Computed values

Formula & Symmetry & Case & Method & Remark & Result \\
\hline
C49 Si2Ti & - & (001) facet, thickness t = 8.8 Å & PBEsol & - & DOS near EF (about ±0.2 eV) 0.340 states/eV per atom \\
CSTl2V & P-6m2 & (11-20) facet, thickness t = 6.9 Å & PBEsol & doubtful & DOS near EF (about ±0.2 eV) 0.456 states/eV per atom; electron spin polarization in an energy window around EF 56.95 % \\
C5W6 & C2/m & (110) facet, thickness t = 8.7 Å & r²SCAN & - & DOS near EF (about ±0.2 eV) 0.325 states/eV per atom \\
Al2NiTi & I4/mmm & (100) facet, thickness t = 4.3 Å & PBE & - & DOS near EF (about ±0.2 eV) 1.127 states/eV per atom \\
MoNiP2 & P63/mmc & (10-10) facet, thickness t = 14.5 Å & r²SCAN & - & DOS near EF (about ±0.2 eV) 0.415 states/eV per atom \\
BiPb & P4/mmm & (110) facet, thickness t = 7.5 Å & PW91 & doubtful & DOS near EF (about ±0.2 eV) 0.593 states/eV per atom \\
Ag2NiSn & - & (100) film, thickness ≈ 9 Å, indices referred to the ordered cell, Cu substituted for the outermost Ni & PBE & - & DOS near EF (about ±0.2 eV) 0.453 states/eV per atom \\
NiPd & R-3m & (11-20) facet, thickness t = 5.4 Å & PBEsol & - & DOS near EF (about ±0.2 eV) 1.841 states/eV per atom; electron spin polarization in an energy window around EF -84.37 %; maximum site-projected spin moment 0.937 μ_B \\
GaInSe2 & P4/mmm & (110) facet, thickness t = 11.3 Å & PBE & - & DOS near EF (about ±0.2 eV) 0.397 states/eV per atom \\
CuInNi & P3m1 & (11-20) facet, thickness t = 6.3 Å & LDA & - & DOS near EF (about ±0.2 eV) 0.526 states/eV per atom \\
SeTi & Pnma & (001) facet, thickness t = 6.3 Å & r²SCAN & - & DOS near EF (about ±0.2 eV) 0.792 states/eV per atom \\
AlCo & R-3m & (10-10) facet, thickness t = 6.2 Å & rev-vdW-DF2 & - & DOS near EF (about ±0.2 eV) 1.006 states/eV per atom; electron spin polarization in an energy window around EF -29.30 %; maximum site-projected spin moment 0.887 μ_B \\
NiTe & R-3m & sheet, 3 layers & LDA (VWN) & - & DOS near EF (about ±0.2 eV) 0.696 states/eV per atom \\
N5Nb4Ta & I4/m & - & PBEsol & - & DOS near EF (about ±0.2 eV) 0.381 states/eV per atom \\
3R-NbS2 & - & sheet, layer number N = 1 & LDA & - & DOS near EF (about ±0.2 eV) 0.846 states/eV per atom \\
HfSi4Ti & Amm2 & (010) facet, thickness t = 7.2 Å & RPBE & - & DOS near EF (about ±0.2 eV) 0.709 states/eV per atom \\
HgLa2PbSi2 & Imm2 & (010) facet, thickness t = 6.8 Å & LDA & - & DOS near EF (about ±0.2 eV) 0.633 states/eV per atom \\
GdScSi2 & Amm2 & (110) facet, thickness t = 8.4 Å & PBE & - & DOS near EF (about ±0.2 eV) 0.646 states/eV per atom; electron spin polarization in an energy window around EF 0.44 %; maximum site-projected spin moment 6.978 μ_B \\
CTaW & P3m1 & (11-20) facet, thickness t = 6.1 Å & PBE & - & DOS near EF (about ±0.2 eV) 0.723 states/eV per atom \\
Bi & - & (0001) film, approx. thickness 8 Å, In instead of the outermost Bi & PBE & - & DOS near EF (about ±0.2 eV) 0.833 states/eV per atom \\
LiPdGa2 & Fm-3m & (110) surface, 8.8 Å film & optB88-vdW & - & DOS near EF (about ±0.2 eV) 0.353 states/eV per atom \\
hcp Ag & P63/mmc & (0001) facet, thickness t = 12.0 Å & SCC-DFTB (tight binding) & - & DOS near EF (about ±0.2 eV) 0.361 states/eV per atom \\
NiAs-type CuSn & P63/mmc & (10-10) facet, thickness t = 14.1 Å & PBE & - & DOS near EF (about ±0.2 eV) 0.413 states/eV per atom \\
Hf2Nb3 & Fmmm & (010) facet, thickness t = 7.4 Å & PBE & - & DOS near EF (about ±0.2 eV) 1.537 states/eV per atom \\
CoCuNi & P3m1 & (11-20) facet, thickness t = 6.2 Å & PBEsol & - & DOS near EF (about ±0.2 eV) 1.142 states/eV per atom; electron spin polarization in an energy window around EF -69.92 %; maximum site-projected spin moment 1.837 μ_B \\
Ta2W & Fmmm & - & LDA & - & DOS near EF (about ±0.2 eV) 0.903 states/eV per atom; average Fermi velocity 5.771 10⁵ m/s \\
RhCo & P-6m2 & (11-20) surface, 7.9 Å film & vdW-DF-cx & - & DOS near EF (about ±0.2 eV) 1.688 states/eV per atom; electron spin polarization in an energy window around EF -20.00 %; maximum site-projected spin moment 1.946 μ_B \\
TaNbC2 & R-3m & - & PBE & - & DOS near EF (about ±0.2 eV) 0.350 states/eV per atom; average Fermi velocity 7.311 10⁵ m/s \\
Bi2In2Ni3 & C2/m & - & PBE & - & DOS near EF (about ±0.2 eV) 0.542 states/eV per atom \\
BCo & Pnma & (100) facet, thickness t = 10.3 Å & PBE & doubtful & DOS near EF (about ±0.2 eV) 0.607 states/eV per atom \\
Cu2MgTi & P4/mmm & (110) facet, thickness t = 6.6 Å & PBE & - & DOS near EF (about ±0.2 eV) 0.901 states/eV per atom; maximum site-projected spin moment 0.624 μ_B \\
S2Se2SnTi & Cm & sheet, 2 layers thick & r2SCAN+D3(BJ) & - & DOS near EF (about ±0.2 eV) 0.185 states/eV per atom \\